Crystal & Space group & Theory & Bulk modulus [GPa] \\
\hline
HgZn3S3Se & P3m1 & Stillinger-Weber (force field) & 82 \\
Ta2ZrTiN4 & Cmmm & GGA-PBEsol & 320 \\
AlB$_{4}$N$_{3}$P$_{2}$ & R3m & GGA-PBEsol & 217 \\
Cd$_{2}$ZnSeTe$_{2}$ & C222 & PET-OMAD-S (machine-learned potential) & 52 \\
Co$_{4}$Ti$_{3}$Mn & Im$\bar{3}$m & PET-OMat-S (machine-learned potential) & 150 \\
MgZnHfO$_{4}$ & Cm & GGA-PBEsol & 145 \\
FrCdI$_{3}$ & Pm$\bar{3}$m & LDA+SOC & 27 \\
Zr2Ge & I4/mcm & HISS+SOC & 137 \\